{"compound": "Si–N scission reaction between F⁻ and a water-solvated silicon nitride cluster (Si(NH2)2(OH)-NHSiH3)", "system": "no added explicit water, 1 mol L⁻¹ etchant, associative reaction path", "method": "ωB97M-V/SMD//B3LYP-D4", "remark": "this method missed its lab check; with so few waters the barrier may be far off; ωB97M-V's Si-N barriers are far below those from measured etch rates", "free energy of activation ΔG_act (25 °C, max. rise from reactants or any prior minimum) [kJ mol⁻¹]": 72.4, "log10 of the pseudo-first-order Eyring rate constant per bond in s⁻¹ at 25 °C and 1 mol/L etchant": 0.1, "base-10 logarithm of the second-order rate constant per bond in L/(mol·s) from the Eyring equation at 25 °C and infinite dilution": 5.1}
{"compound": "the aqueous cleavage of the Si-Si bond of Si(SiH3)(OH)2-SiH3 (a cluster model of silicon) by water", "system": "6 further explicit waters, in pure water, an alternative to the lowest path found, associative path", "method": "LC-ωPBE-D3(BJ)/SMD//B3LYP-D4", "remark": "this method missed its lab check", "free energy of activation ΔG_act (25 °C, max. rise from reactants or any prior minimum) [kJ mol⁻¹]": 97.4}
{"compound": "oxidation of the Ge–Si bond in SiGe (modeled as a GeH(OH)2-SiH3 cluster) by H2O2 together with F⁻ in aqueous solution", "system": "stepwise oxidation mechanism, with 3 additional explicit waters, etchant as a preformed complex at 1 M", "method": "PBE0-D3(BJ)/SMD//B3LYP-D4", "remark": "this method missed its lab check; ωB97M-V's barriers for Ge and SiGe are far above those from measured etch rates", "free energy of activation ΔG_act (25 °C, max. rise from reactants or any prior minimum) [kJ mol⁻¹]": 61.5, "log10 of the reaction rate per bond in 1/s from the Eyring equation at 25 °C with the preassociated etchant complex at 1 M": 2.0}
{"compound": "HF2⁻ attack on a Sn(OH)2F-OSn(OH)3 cluster representing SnO2 with Sn–O bond rupture in aqueous medium", "system": "pathway with the entering group first bound to the metal, at 1 M etchant with 3 more explicit waters", "method": "PBE0-D3(BJ)/SMD//B3LYP-D4", "remark": "this method missed its lab check; the metal has fewer neighbors than in many solids, so may react far more easily than its film; the metal may hold too few waters; ωB97M-V's barriers on metals are below measured ones; forms with a further bridge, which can be much lower, were left out", "free energy of activation ΔG_act (25 °C, max. rise from reactants or any prior minimum) [kJ mol⁻¹]": 85.0, "log10 of the pseudo-first-order Eyring rate constant per bond in s⁻¹ at 25 °C and 1 mol/L etchant": -2.1}